Computed values

formula	system	functional	remark	reaction energy of polarization switching, E_final − E_initial, without dopant rearrangement [meV per formula unit]	spontaneous polarisation along c, taken as half the switched charge [μC cm⁻²]
polar orthorhombic (Pca21) Hf0.25Zr0.75O2 with Sc on 12.5% of the cation sites and compensating vacancies on 3.12% of the O sites	stress-free, one quasi-random Zr21Hf7Sc4O62 cell, uniform polarization reversal through the tetragonal structure	DFT (PBEsol)	not checked against measurements	4.5	41.8
polar orthorhombic Hf0.5Zr0.5O2 (space group Pca2_1) with 6.25% of the cations replaced by La and 6.25% by Ta	(001) layer under equibiaxial strain of 0%, one Hf14Zr14La2Ta2O64 special quasi-random cell, domain-wall-free polarization reversal through the tetragonal phase	DFT (PBEsol)	not checked against measurements	-6.8	51.3
ZrO2:(Sc,H) in the polar Pca2₁ phase, 3.12% cation-site Sc and 1.56% anion-site H	no applied stress, Zr31ScO63H quasirandom supercell (one configuration), homogeneous reversal via polar-spacer layer interchange	DFT (r2SCAN)	not checked against measurements	9.6	50.9